We ran r2SCAN on the Mo-Co-Zn compound MoCoZn2 [P4mm, No. 99] and found that its lightness (L*) is 80, its CIE a* is 2, its colour coordinate b* is 0.00 and its C* is 2. We ran r2SCAN on the Ba-Mg-Ga compound BaMg6Ga4 [P-6m2, No. 187] and found that its lightness (L*) is 86, its CIE a* is 0.00, its colour coordinate b* is -1 and its C* is 1. We ran r2SCAN on the Pd-Pt-Cu-Ag compound PdPtCuAg [R3m, No. 160] and found that its lightness (L*) is 82, its CIE a* is 0.00, its colour coordinate b* is 3 and its C* is 3. We ran r2SCAN on the Y-Cu-Al compound Y2Cu3Al5 [Ibam, No. 72] and found that its lightness (L*) is 74, its CIE a* is 0.00, its colour coordinate b* is -2 and its C* is 2. When Y4CSeS2 [P2/m, No. 10] is calculated with r2SCAN, the lightness (L*) is 54, the CIE a* is -6, the colour coordinate b* is 0.00 and the C* is 6. We ran r2SCAN on the Y-Pd-Zn compound YPd2Zn3 [P6/mmm, No. 191] and found that its lightness (L*) is 83, its CIE a* is 1, its colour coordinate b* is 23 and its C* is 23. When PdPt7Bi2Sb2 [I4/mmm] is calculated with r2SCAN, the lightness (L*) is 83, the CIE a* is 3, the colour coordinate b* is 4 and the C* is 5. When Ba2RhPtZn6 [Fm-3m] is calculated with r2SCAN, the lightness (L*) is 67, the CIE a* is 3, the colour coordinate b* is -10 and the C* is 11. When the La-Zn-Ga-Al compound La2ZnGa3Al4 [P-4m2, No. 115] is calculated with r2SCAN, the lightness (L*) is 81, the CIE a* is 1, the colour coordinate b* is 0.00 and the C* is 1. When Ba2PdCuAl4 [Amm2] is calculated with r2SCAN, the lightness (L*) is 72, the CIE a* is 2, the colour coordinate b* is 0.00 and the C* is 2. We ran r2SCAN on MgCuAl [Fmmm] and found that its lightness (L*) is 88, its CIE a* is 0.00, its colour coordinate b* is 0.00 and its C* is 0.00. When the Ca-Ag-Al compound Ca2AgAl7 [P-4m2, No. 115] is calculated with r2SCAN, the lightness (L*) is 82, the CIE a* is 0.00, the colour coordinate b* is -4 and the C* is 4. We ran r2SCAN on ZrPd9Te2 (zirconium palladium telluride) [P4/mmm, No. 123] and found that its lightness (L*) is 80, its CIE a* is -3, its colour coordinate b* is 2 and its C* is 4. When the Ta-Mo-Cr compound Ta4MoCr [P4/mmm, No. 123] is calculated with r2SCAN, the lightness (L*) is 78, the CIE a* is 2, the colour coordinate b* is -2 and the C* is 3. When Fe2WSi [P4/mmm] is calculated with r2SCAN, the lightness (L*) is 78, the CIE a* is -1, the colour coordinate b* is 3 and the C* is 3. When TiZnSn [Cmmm] is calculated with r2SCAN, the lightness (L*) is 77, the CIE a* is -1, the colour coordinate b* is 3 and the C* is 3.